Simulation summary

r2SCAN+U predicts that Cu₂FeO₄ [#141] has a logarithmic derivative of the magnetic moment with respect to volume of 0.01 and a bulk modulus of 72.6 GPa.